Calculated properties

Crystal, Space group, System, Theory, Atomic volume [Å³ per atom]
PtAu, P-6m2, +0.5% uniaxial strain along [0001], PET-OMat-S (machine-learned potential), 16.7